Q: What does r2SCAN+rVV10 give for Au3Sn2Bi3 (space group Cmcm)?
A: The ε″ (interband, 0.5 eV) is 123, the ε″ (interband, 0.75 eV) is 91, the ε″ (interband, 1 eV) is 74, the ε″ (interband, 1.25 eV) is 55, the ε″ (interband, 1.5 eV) is 45 and the ε″ (interband, 2 eV) is 29.

Q: What does DFT-r2SCAN give for cubic Ti$_{3}$AlO (space group Pm$\bar{3}$m, cubic)?
A: The ε″ (interband, 0.5 eV) is 51, the ε″ (interband, 0.75 eV) is 41, the ε″ (interband, 1 eV) is 23, the ε″ (interband, 1.25 eV) is 17, the ε″ (interband, 1.5 eV) is 21 and the ε″ (interband, 2 eV) is 23.

Q: What does DFT-r2SCAN give for tetragonal FeCo$_{2}$SnN (space group P4/mmm, tetragonal)?
A: The ε″ (interband, 3 eV) is 17 and the ε″ (interband, 5 eV) is 13.

Q: What does DFT-r2SCAN give for tetragonal Mg$_{7}$Ga (space group I4/mmm, tetragonal)?
A: The ε″ (interband, 0.5 eV) is 145, the ε″ (interband, 0.75 eV) is 94, the ε″ (interband, 1 eV) is 66, the ε″ (interband, 1.25 eV) is 48, the ε″ (interband, 1.5 eV) is 27 and the ε″ (interband, 2 eV) is 11.

Task: estimate the DFT-r2SCAN result for C36 NbZn$_{2}$.
Answer: ε″ (interband, 3 eV) 15 and ε″ (interband, 5 eV) 6.7

Q: What does DFT-r2SCAN give for tetragonal SrIr$_{4}$P$_{3}$ (space group P4/mmm, tetragonal)?
A: The ε″ (interband, 0.5 eV) is 21, the ε″ (interband, 0.75 eV) is 20, the ε″ (interband, 1 eV) is 14, the ε″ (interband, 1.25 eV) is 15, the ε″ (interband, 1.5 eV) is 12 and the ε″ (interband, 2 eV) is 19.

Q: What does DFT-r2SCAN give for tetragonal TiTa$_{2}$Pd (space group P4mm, tetragonal)?
A: The ε″ (interband, 3 eV) is 12 and the ε″ (interband, 5 eV) is 11.

Task: estimate the DFT-r2SCAN result for MgCu5 (space group P-62m).
Answer: ε″ (interband, 3 eV) 6.2 and ε″ (interband, 5 eV) 6.0